Computed values

We ran optB88-vdW//rev-vdW-DF2 on CH₃OH* → CH₃* + OH* on CH₂CHCH₂-precovered Ir(111) (2.9 CH₂CHCH₂/nm²) (supercell area of 1.03 nm²) (remark: not checked against measurements) and found that its energy of reaction with all species adsorbed separately is -0.11 eV.